Computed values

crystal	space group	case	measured	functional	heat of formation [eV/atom]
Sr5Bi3N	P63/mcm	-	-	r²SCAN+rVV10	-1.0
α-molybdenum digermanide	-	-	-	r²SCAN+rVV10	-0.2
In$_{2}$PbS$_{4}$	C2/m, monoclinic	spin polarization neglected	-	r2SCAN	-0.7
LiHgPO4	Pnma	-	-	r²SCANh	-1.9
TiGeO$_{4}$	Cmmm, orthorhombic	-	-	r2SCAN	-2.6
Mg2GaSbN4	Pmn21	-	-	r²SCAN+rVV10	-0.6
Fe$_{7}$Mn$_{6}$	I4/mmm, tetragonal	-	-	r2SCAN	0.0
Y4Bi3Te	I4/mmm	-	-	r2SCAN	-1.3
Al$_{2}$CS	Pna2$_{1}$, orthorhombic	-	-	r²SCAN+rVV10	-0.7
HgAg$_{2}$Se$_{2}$	C2/m, monoclinic	-	-	r²SCAN+rVV10	-0.1
SrRh2B2	I4/mmm	-	-	r2SCAN	-0.6
Tb$_{2}$SeS$_{2}$	Immm, orthorhombic	-	-	r2SCAN	-2.3
AlFeSi	I4mm, tetragonal	-	-	r2SCAN	-0.2
ZnGeAsP	I2$_{1}$2$_{1}$2$_{1}$, orthorhombic	-	-	HSE06	-0.2
NbCdO$_{3}$Cl	Pnma, orthorhombic	-	-	r²SCAN+rVV10	-2.3
HoPt	Cmcm	-	HoPt (Pnma): formation enthalpy = -243.5 kJ/mol (298 K, high temperature calorimetry)	r2SCAN	-1.4